monoclinic Au8 Cu2 Mg1 in C2/m was studied in DFT (r2SCAN), where its bulk elastic modulus equals 143 GPa.

Within DFT (r2SCAN), CaFeAl11 in C2/m is found to have a bulk elastic modulus of 82 GPa.

MgCd4O5 in I4/m was studied in DFT (r2SCAN), where its bulk elastic modulus equals 149 GPa.

tetragonal Rh4 Sn1 Ti1 Zn2 in P4/mmm was studied in DFT (r2SCAN), where its bulk elastic modulus equals 202 GPa.

Within DFT (r2SCAN), NiTeSe2 in R-3m is found to have a bulk elastic modulus of 70 GPa.

monoclinic C4 Nb5 Zr1 in C2/m was studied in DFT (r2SCAN), where its bulk elastic modulus equals 230 GPa.

orthorhombic Ba1 Mg1 P1 Sb1 Sr1 in Cmc2₁ was studied in r2SCAN+rVV10, where its bulk elastic modulus equals 40 GPa.

perovskite SrBiO₃ was studied in DFT (r2SCAN), where its bulk elastic modulus equals 122 GPa.

Within r2SCAN+rVV10, monoclinic C₃₀H₃₂Cl₂Cu₂N₆O₂S₂ in C2/m is found to have a bulk elastic modulus of 18 GPa.

SrTi2Bi2O in P4/mmm was studied in DFT (r2SCAN), where its bulk elastic modulus equals 69 GPa.

tetragonal Nb1 Ru4 Ti5 in P4/mmm was studied in DFT (r2SCAN), where its bulk elastic modulus equals 202 GPa.

half-Heusler MnCoSb in F-43m was studied in DFT (r2SCAN), where its bulk elastic modulus equals 103 GPa.

Within DFT (r2SCAN), triclinic Ge2 O5 Sr1 in P-1 is found to have a bulk elastic modulus of 122 GPa.

monoclinic Cl1 Cu1 Se1 Te1 in P2₁/c was studied in r2SCAN+rVV10, where its bulk elastic modulus equals 23 GPa.

NdP in Fm-3m was studied in DFT (r2SCAN), where its bulk elastic modulus equals 82 GPa.

triclinic Cr1 Mg1 O7 P2 in P-1 was studied in r2SCAN+U, where its bulk elastic modulus equals 66 GPa.